ordered PtS0.6Se1.2Te0.2 [P3m1], +0.75% (0001) biaxial strain | rev-vdW-DF2 | near-Fermi-level density of states (DOS, window half-width ≈ 0.4 eV) 0.295 states/eV per atom | strain energy 1.249 meV/atom | direction-averaged in-plane stress σ_ip (positive for tension) 1.292 GPa